Computed values

DFT-HSE06 run on niobium nickel boride (NbNiB4) (Cmmm) (remark: doubtful: it includes the strain energy of another functional's geometry) finished: ΔH_f = -0.34 eV atom⁻¹
SevenNet-0 (machine-learned potential) run on SrCaSe4 (P2/c) finished: ΔH_f = -1.29 eV atom⁻¹